Computed values

crystal  system  functional  remark  result
hydrogen interstitial in melt-quenched amorphous InGaZnO<sub>4</sub> (3 K/ps)  mean over 3 sites with 1 In + 1 Ga + 1 Zn around the hydroxyl's O, Fermi level at the conduction band minimum, against ½H2  hybrid DFT (HSE06)  a learned potential made the glass; not checked against measurements  formation energy (charge +1) -0.64 eV
SiO<sub>2</sub>(0001) (α-quartz, initially bare, Si-O-Si terminated) after O → 2 Cl substitution at 1.4 sites/nm²  lateral cell area of 1.44 nm²  r²SCAN+rVV10  a rebuilt layer, which a real surface needn't reach; from a provisional projection  mean Cl-Si ICOHP (added Cl bonded to 1 Si) -8.31 eV; mean Cl-Si bond order ICOBI (added Cl bonded to 1 Si) 0.91
the reaction Mo((CH3)3CNH2)(NH)* → Mo(NH)* + (CH3)3CNH2* on Mo/N-terminated β-Mo2N(001)  -  optB88-vdW//rev-vdW-DF2  this method puts whole depositions too far uphill; the program warned about an electronic state  reaction energy (each species adsorbed separately) 0.21 eV
hydroxylated monoclinic HfO<sub>2</sub>(-111) with 2.3×10¹⁴ cm⁻² terminal and 2.3×10¹⁴ cm⁻² bridging OH groups  reaction O-Hf(NMe2)3* + H2O → O-Hf(NMe2)2(OH)* + HNMe2 (co-reactant's ligand exchange; following O-H* + Hf(NMe2)4 → O-Hf(NMe2)3* + HNMe2; the grafted Hf is bonded to two O of the surface), 1.31 nm² slab cell  r²SCAN+rVV10  not checked against measurements  adsorption energy before reaction (negative if bound) -1.36 eV; reaction energy (from the separated reactants to the separated products) -0.71 eV; reaction energy (from the separated reactants to the adsorbed products, before desorption) -0.94 eV; desorption energy of the gaseous product 0.23 eV
surface reaction AlBr(ads) + H(ads) → Al(ads) + HBr(ads) on Al-terminated Al<sub>3</sub>Ti(110)  -  r²SCAN+rVV10//rev-vdW-DF2  this method puts whole depositions too far uphill  reaction energy (each species adsorbed separately) 1.79 eV
bare TiSi<sub>2</sub> (C54) (001)  reaction MoO2Cl2 → MoO2Cl* + Cl* at a full inhibitor layer of 3-hexyne (bound by hexyne → C6H9* + H*; 2.6 per nm²), less one molecule per cell,, in-plane cell area 1.57 nm², pressure of the gas 10 Pa  transition-state theory on rev-vdW-DF2//r²SCAN+rVV10  not checked against measurements; the slab has a lower form; with estimated vibrations  log10 of the reverse rate constant in s⁻¹ (400 °C) 11.2
gas-phase dissociation Ti(vinyl)Cl3⁺ (rearranged) → Ti(vinyl)Cl2⁺ + Cl  -  ωB97M-V//ωB97X-D3(BJ)  not checked against measurements; unsure, as CCSD(T) disagrees  dissociation energy at 0 K 3.05 eV
non-crystalline In–Ga–Zn oxide with [In]:[Ga]:[Zn] = 1:3:6  Ga atom (bonded to 4 O at 1.83 to 1.92 Å) (the higher in coupling of 2 such), no defects, quench #1  DFT (r2SCAN)  such values missed their lab check; a learned potential made the glass  quadrupole coupling C_Q of ⁷¹Ga 20.9 MHz; field-gradient asymmetry η 0.89
Ru(0001) with one hcp-bound O atom per four top-layer Ru atoms (2×2 periodicity)  C atom (bonded to 3 H and C) of intact adsorbed RuCpEt(CO)2, coverage 0.99 × 10¹⁴ cm⁻²  r²SCAN ΔSCF on r²SCAN+rVV10 geometries  not checked against measurements; at best metastable, as a reacted form is lower; the hole is probably overscreened in this small cell  core-level C 1s binding-energy shift (relative to C bonded to 3 H and C in gaseous RuCpEt(CO)2, after adding the adsorbate-free surface's work function) -0.31 eV; final-state (screening) part of the C 1s shift (relative to C bonded to 3 H and C in gaseous RuCpEt(CO)2, after adding the adsorbate-free surface's work function) -1.44 eV
Be-alloyed rock-salt MgO containing 1 Be in place of Mg per 16 formula units  pseudomorphic (111) layer, equibiaxial strain 0%, crystal symmetry R3m, pseudocubic axis convention a ≤ b ≤ c  DFT (LDA)  not checked against measurements; includes local shifts around the defects  mean polar displacement of Mg along a 0.016 Å; mean polar displacement of Mg along b 0.016 Å; mean polar displacement of Mg along c 0.016 Å; ionic polarization from formal charges 10.5 μC/cm²
Cl-covered Si(110)  reaction H2(g) + Cl* → H* + HCl(g) (exchange with a surface group; the two bonds swap partners) at a surface Si atom, 1.25 nm² slab cell  transition-state theory on HSE06-D3(BJ)//r²SCAN+rVV10  not checked against measurements; a higher saddle may lie on the way; includes the strain of a crowded layer  log10 of the rate of crossing the barrier in s⁻¹ (from the gas at 1 Torr, per free site, 400 °C) -10.6; log10 of the rate of crossing the barrier in s⁻¹ (from the gas at 1 Torr, per free site, 600 °C) -7.2; log10 of the rate of crossing the barrier in s⁻¹ (from the gas at 1 Torr, per free site, 800 °C) -5.1; log10 of the rate of crossing the barrier in s⁻¹ (from the gas at 1 Torr, per free site, 1000 °C) -3.6
Mo(CH<sub>2</sub>CHCHCH<sub>2</sub>)<sub>3</sub>(a) → Mo(CH<sub>2</sub>CHCHCH<sub>2</sub>)<sub>2</sub>(CH<sub>2</sub>CHCCH<sub>2</sub>)(a) + H(a) on the Mo(110) facet  -  optB88-vdW//rev-vdW-DF2  this method puts whole depositions too far uphill  reaction energy (each species adsorbed separately) -0.55 eV